Simulation summary

Mn6Ir2Au2Al (I4/mmm); r2SCAN; theoretical density 11.71 g/cm³; formation energy with respect to competing phases 59 meV/atom; E_coh per atom 4.44 eV per atom; density of states at the Fermi level 0.23 per eV per atom
ThHfSe4 (P2/m); r2SCAN+rVV10; theoretical density 6.91 g/cm³; formation energy with respect to competing phases 120 meV/atom; E_coh per atom 5.64 eV per atom
LaRuSi (P4/nmm); rev-vdW-DF2; theoretical density 7.04 g/cm³; formation energy with respect to competing phases -34 meV/atom; density of states at the Fermi level 0.75 per eV per atom
ordered CsBr0.5Cl0.5 (P4/mmm); r2SCAN+rVV10; theoretical density 4.35 g/cm³; formation energy with respect to competing phases 4 meV/atom; E_coh per atom 3.28 eV per atom
PtRuTe4 (Pmn21); r2SCAN; theoretical density 8.72 g/cm³; formation energy with respect to competing phases 130 meV/atom; E_coh per atom 3.79 eV per atom; density of states at the Fermi level 0.60 per eV per atom
Ag2PSe3 (R-3); optB86b-vdW; theoretical density 6.02 g/cm³
CaMg2P2 (P-3m1); PBE; theoretical density 2.30 g/cm³; formation energy with respect to competing phases -145 meV/atom; E_coh per atom 3.36 eV per atom
cubic antiperovskite Rb3OBr; r2SCAN+rVV10; theoretical density 3.66 g/cm³; formation energy with respect to competing phases 24 meV/atom; E_coh per atom 2.82 eV per atom